Compound	System	Theory	Remark	Result
Sr3Hf2O7 (Ruddlesden-Popper)	(001) film at +2% biaxial strain, space group Cmc21, the ideal Ruddlesden-Popper cell's axes a ≤ b	GGA-PBEsol	not checked against measurements	average polar displacement of Hf along a 0.026 Å; average polar displacement of Hf along b 0.026 Å; average c-axis polar displacement of hafnium atoms 0.000 Å
Ca3Hf2O7 (Ruddlesden-Popper)	(001) film at +2% biaxial strain, space group Cmc21, the ideal Ruddlesden-Popper cell's axes a ≤ b	LDA	not checked against measurements	average polar displacement of Hf along a 0.046 Å; average polar displacement of Hf along b 0.046 Å; average c-axis polar displacement of hafnium atoms 0.000 Å; ionic polarisation (point-charge model, formal valences) 15.2 μC/cm2
Sr-deficient perovskite SrHfO3 with 1 Sr-site vacancy and 1 Sr-site Hf per 8 f.u.	lowest arrangement found, stress-free, space group Pmm2, pseudocubic axes a ≤ b ≤ c	GGA-PBEsol	not checked against measurements; includes local shifts around the defects	average polar displacement of Hf along a 0.000 Å; average polar displacement of Hf along b 0.000 Å; average c-axis polar displacement of hafnium atoms 0.096 Å; ionic polarisation (point-charge model, formal valences) 11.6 μC/cm2